- La2Ni8Sb (space group Amm2): r2SCAN volume 15.8 Å³ per atom
- orthorhombic Sr₃Zn₉Al₂ (space group No. 71): r2SCAN unscreened plasma energy of free electrons 4.08 eV, least unscreened plasma energy over polarisations 3.35 eV, lowest plasmon 11.53 eV, plasmonic quality −ε1/ε2 at 633 nm 0.53, sunlight absorbed by an opaque piece 31 %, daylight through a 10 nm film 21 %